Cd3BeSe4 (space group P-43m), Li on Cd's site by the study of a defect (r2SCAN+rVV10, against HSE06's band edges, with one trapped carrier's self-interaction removed) => E_form (mid-gap Fermi level, growth conditions favoring the defect) 0.13 eV